Simulation summary

B3LYP gives Ba2Y2S5 (Ima2) a calculated VBM–CBM gap of 3.4 eV. PET-OMAD-S (machine-learned potential) gives Sn2Ge2SeTe3 (I4/mmm) a shear modulus (VRH average) of 23.91 GPa, a polycrystalline Young's modulus (Hill) of 61.95 GPa, a C11 of 134.2 GPa, a C12 of 6.80 GPa, a C13 of 9.80 GPa and a C33 of 133.3 GPa. PBEsol+DMFT predicts that Fe3Pt4Ga (Pmmm) has a largest local d moment surviving at long times in the paramagnet of 2.601 μB and a largest equal-time local magnetic moment of any d shell of 2.810 μB. SCAN predicts that Al2NP (R3m) (at 4 GPa) has a cell volume per atom of 14 Å³ per atom. r²SCAN predicts that Mn4Cu3Al (Immm) has a unit-cell edge length a of 3.974 Å, a lattice parameter b of 4.031 Å, a D_calc of 8.021 g/cm^3, a ⟨dNN⟩ of 2.349 Å, a min. Mn–1NN distance of 2.283 Å and a maximum distance from Mn to its first-shell neighbors of 2.849 Å. r²SCAN+D3(BJ) gives bismuth diselenide (C2/m) (+1.5% (001) biaxial strain, out-of-plane dimension fixed) (remark: doubtful) a CBM effective mass of 0.22 m₀. vdW-DF-cx gives Ni5CuGa4 (P4/mmm) an average DOS within approximately ±0.2 eV of the Fermi level of 0.477 states/eV per atom. GGA-PBEsol gives BiInF6 (R-3) (remark: doubtful: it relaxed to a cell whose proportions differ from the given one's by over 8%) a heat of formation of -2.4 eV atom⁻¹.